## Si₂GeSn (No. 160)
r2SCAN results
volume: 24.2 Å³ per atom

## In2Ga2AlP4As (Cm)
r2SCAN results
mean distance from Ga to its 4 nearest neighbours: 2.390 Å
mean distance from In to its 4 nearest neighbours: 2.559 Å